Simulation summary

vapor-phase ligand metathesis of SiH3N(CH3)2 with AlI3 giving SiH2IN(CH3)2 and AlHI2 by PBE0-D3(BJ)//ωB97X-D3(BJ) (remark: not checked against measurements; the saddle lies below the separated products) → activation enthalpy at 298 K relative to the separated reactants on the singlet surface 11.3 kJ mol⁻¹
gas-phase reaction HfCp2Cl2 + SiH3NHSiH3 → Hf(N(SiH3)2)Cp2Cl + HCl, second reactant: a molecular model of an imide bridge; surface modeled: silicon nitride by PBE0-D3(BJ)//ωB97X-D3(BJ) (remark: not checked against measurements; the saddle lies below the separated products) → activation enthalpy at 298 K relative to the separated reactants on the singlet surface 53.3 kJ mol⁻¹
the gas-phase reaction Al(CH3)2Cp → Al(CH3) + cyclo[CH(CH3)CHCHCHCH] by r2SCAN-D4//PBE0-D3(BJ) (remark: the same calculation in ωB97M-V missed its lab check on main-group barriers) → activation enthalpy at 298 K (one step) 298.0 kJ mol⁻¹
the gas-phase reaction GeH3(OEt) → GeH4 + MeCHO by r2SCAN-D4//PBE0-D3(BJ) (remark: not checked against measurements) → enthalpy of activation at 298 K (one step) 250.7 kJ mol⁻¹